zinc-blende GaP in F-43m, P on Ga's site, charge 0, C3v symmetry; PBEsol at r2SCAN's lattice; average P–P bond length over 3 bonds to the defect P in a 64-site supercell with one k-point: 2.238 Å
ZB InP, complex formed by a P-on-In antisite and a P-on-In antisite, charge -2, C1 symmetry; HSE06 at r2SCAN's lattice (remark: further local modes may be missing); mean distance from P to 3 P neighbours (for one of the defect's two P, 64-site cell, one k-point): 2.177 Å; mean distance from P to 2 P neighbours (for the other of the defect's two P, 64-site cell, one k-point): 2.188 Å